Compound	System	Functional	Highest occupied orbital eigenvalue εH [eV]	LUMO energy level (E_LUMO, potentially a diffuse state) [eV]	Solvation energy from a continuum solvent model [kJ mol⁻¹]	Dipole moment about the center of mass [D]
[Ni(C2H4N4)(H2O)5]²⁺ dissolved in water	octahedral, triplet, ligand bound by 1 ring N, protonated at ring N; ligand, in any protonation state: 3-amino-1,2,4-triazole	ωB97M-V/SMD//B3LYP-D4 with no outer waters	-9.103	0.383	-893.0	14.87